Simulation summary

| crystal | system | theory | remark | result |
|---|---|---|---|---|
| otherwise clean Si0.5Ge0.5(001)-2×1 | reaction H* + H* → H2(g) (recombinative desorption) at the two atoms of one dimer (Si-H and Si-H), 2.46 nm² cell | r2SCAN+rVV10 | one random arrangement of the alloy | ZPE correction to the barrier -0.11 eV; change in zero-point energy on reaction to the separated products -0.16 eV |
| bare Si(001)-2×1 surface | reaction InCl3(g) → InCl2* + Cl* (dissociative adsorption; the two halves go to neighbouring atoms of two dimers in one row) at whichever two nearby dimer atoms give the lowest path (bare Si and bare Si), lateral cell area of 2.36 nm² | r2SCAN+rVV10 | other bonds change too; the saddle covers only a later part of the step; the saddle may be that of another motion | zero-point-energy correction to the energy barrier from the initial state of the path 0.00 eV; zero-point vibrational energy (ZPVE) correction to the TS energy, relative to the separated reactants 0.04 eV |
| α-cristobalite SiO2(101) with 4.9 F per nm² | etch step (*O)3SiF + CH3F(g) → (*O)2SiF2 + *OCH3 (CH3F breaking the Si-O back bond), 1.63 nm² cell | r2SCAN+rVV10 | - | ΔE_ZPE, adsorbed reactant to TS -0.05 eV; zero-point vibrational energy (ZPVE) contribution to the transition state energy relative to isolated reactants -0.03 eV; ΔZPE_ads (before reaction) 0.03 eV; ΔZPE of reaction, from isolated reactants to product 0.07 eV |